Simulation summary

With ωB97X-D3(BJ), we obtain for the transition state of the gas-phase reaction HfCl4 + SiH3OSiOSiH3 → Hf(SiCl(OSiH3)2)Cl3 (singlet path, step 1 of 2; second reactant: a molecular model of a twofold Si, which is a silylene; surface modeled: silica) a Hf-Cl distance (bond that the reaction breaks) of 2.43 Å, a Hf-Cl Mayer bond order (bond that the reaction breaks) of 0.84, a Hf-Si distance (bond that the reaction forms) of 2.76 Å, a Hf-Si Mayer bond order (bond that the reaction forms) of 0.61, a Si-Cl distance (bond that the reaction forms) of 2.72 Å and a Si-Cl Mayer bond order (bond that the reaction forms) of 0.28.
Calculations on the Al_Hf defect in baddeleyite-type HfO₂ (total magnetization (μB): 1 for q = 0, 0 for q = -1) with HSE06 + one-dimensional multiphonon theory (remark: the same atoms are lower as another defect; the host also self-traps holes; from an extrapolated curve; near or past the s-wave limit, so it only shows fast capture; such values missed their lab check badly, and real capture can be far faster) yield a direct multiphonon capture cross-section at 300 K (hole capture at charge -1) of 7.3e-13 cm², a direct multiphonon capture cross-section at 150 K (hole capture at charge -1) of 1.5e-12 cm², a direct multiphonon capture cross-section at 450 K (hole capture at charge -1) of 4.6e-13 cm², a direct multiphonon capture coefficient at 300 K (hole capture at charge -1) of 4.8e-06 cm³/s and an activation energy of the capture cross-section near 300 K (hole capture at charge -1) of -0.03 eV.
Calculations on B2 PdCu with LAK (remark: not checked against measurements) yield a ballistic conductance per area (across the (001) plane) of 0.743 ×10¹⁵ S/m², a ballistic conductance per area (across the (110) plane) of 0.640 ×10¹⁵ S/m², a ballistic conductance per area (across the (111) plane) of 0.673 ×10¹⁵ S/m² and a ballistic conductance per area (mean over all planes) of 0.681 ×10¹⁵ S/m².
With rev-vdW-DF2, we obtain for *AlClF → *AlCl + *F on RuAl(100) (Al-terminated) (remark: this method puts whole depositions too far uphill) a reaction energy (each species adsorbed separately) of 0.38 eV.
Calculations on the reaction of SiH₃N(CH₃)₂ with HI to form SiH₂IN(CH₃)₂ and H₂ in the gas phase with r2SCAN-D4//ωB97X-D3(BJ) (remark: the same calculation in ωB97M-V missed its lab check on activation energies) yield an activation enthalpy at 298 K (from separated reactants, singlet path) of 85.0 kJ/mol.
With scalar-relativistic Hartree-Fock, we obtain for an isolated system of one neutral krypton atom and one neutral ruthenium atom (lowest-lying state found, central collision (b = 0), energy in the centre-of-mass frame) (remark: not checked against measurements) a distance of closest approach (at 1000 eV) of 0.648 Å and a distance of closest approach (at 3000 eV) of 0.4643 Å.
With r2SCAN+rVV10//rev-vdW-DF2, we obtain for the reaction Mo(s) + MoO2Br2(g) → MoBr2(s) + MoO2(s) (remark: this method missed its lab check, putting depositions too far uphill) an electronic reaction energy of -2.97 eV, a reaction free energy with each gas at 1 bar (200 °C) of -1.77 eV, a reaction free energy with each gas at 1 bar (300 °C) of -1.53 eV and a reaction free energy with each gas at 1 bar (400 °C) of -1.30 eV.
With r2SCAN meta-GGA, we obtain for an O atom (bonded to 4 Zn; 3.95 Å from the defect) at interstitial H (charge +1; as a hydroxyl; nearest metals Zn at 2.4 Å, Zn at 2.5 Å, Zn at 2.6 Å, In at 2.7 Å and Zn at 2.8 Å) in a-In-Zn-O (cation ratio In:Zn = 1:3) (remark: such values missed their lab check; a learned potential made the glass; includes a lasting rearrangement of the glass) a quadrupole coupling C_Q of ¹⁷O of -2.80 MHz and a field-gradient asymmetry η of 0.88.
With r2SCAN-D4//ωB97X-D3(BJ), we obtain for F⁻ formation from gaseous GeHFCl₂ by electron-induced ion-pair dissociation, leaving GeHCl₂⁺ (remark: not checked against measurements) a thermochemical threshold energy at 0 K of 10.19 eV.
Calculations on gaseous AlH3(py) (py: pyridine) with PBE0-D3(BJ) yield a dipole moment of 7.24 D, a HOMO energy of -7.08 eV, a calculated HOMO-LUMO gap of 4.93 eV, a zero-point energy of 292.8 kJ/mol, a standard entropy at 298 K of 364 J/(mol K) and a harmonic wavenumber of the strongest infrared band of 760 cm-1.
Calculations on the reaction SbFCl(g) → SbF(g) + Cl(g) with ωB97M-V//ωB97X-D3(BJ) (remark: not checked against measurements) yield a bond dissociation energy at 0 K of 3.34 eV.
Calculations on the Pt_Ga defect in InGaZnO₄ (space group No. 10) (ordered-cation model, N↑ − N↓ equivalent to 0 μB at q = +1 and 1 μB at q = 0) with HISS (remark: a lower electronic state was found; such values missed their lab check) yield an emission width at 0 K (electron capture at charge +1) of 0.57 eV.